LDA run on EuGe2-type CaSi₂ in P3̄m1, (112̄0) facet, 11.6 Å slab finished: work function = 4.2 eV
rSCAN run on NiSO in R3m, two-dimensional structure, thickness of 2 layers (remark: doubtful) finished: work function = 5.6 eV
GGA-PBE run on CdPt₂Sr₂ in Immm, (100) facet, 4.5 Å slab finished: work function = 2.9 eV
WC run on HfSiS in P4/nmm, (100) facet, 5.3 Å slab finished: work function = 4.3 eV